CuAs7PS7Br (space group P21/c), Se substituting for Br, 1 in 4 by optB88-vdW => theoretical widest gap in the density of states around EF 1.411 eV, theoretical energy gap between occupied and unoccupied states 0.082 eV
Al7P3As4 (space group R3m, No. 160), point defect v_{P}^{0} (site 1 of 3), cell size N_atoms = 56 by r²SCAN (remark: doubtful: the moment doesn't fit the electron count, so bands are partly filled on this k-mesh) => theoretical widest gap in the density of states around EF 0.367 eV, theoretical energy gap between occupied and unoccupied states 0.000 eV